Calculated properties

compound & space group & case & functional & remark & result \\
\hline
TaNbW₂ & F4̄3m, cubic & substitutional Zr impurity at the Ta site, 25% Zr & LDA & - & density of states within about 0.4 eV of the Fermi energy 0.759 states/eV per atom \\
TaMoCN & P3m1, trigonal & - & MS2 & - & density of states within about 0.4 eV of the Fermi energy 0.311 states/eV per atom \\
Zr₃TiSe₈ & P3̄m1, trigonal & - & GFN1-xTB (tight binding) & doubtful: it relaxed to a cell whose proportions differ from the given one's by over 8% & density of states within about 0.4 eV of the Fermi energy 0.895 states/eV per atom; highest Gamma-point phonon wavenumber of the calculated cell 237.0 cm^-1 \\
CrCu₇ & Fm3̄m, cubic & neutral vacant Cr site, 32-atom cell & PBEsol & - & density of states within about 0.4 eV of the Fermi energy 0.412 states/eV per atom; spin polarization ratio near the Fermi energy 6.24 %; M_tot per cell 11.95 μB; highest spin moment of any atom 3.244 μB \\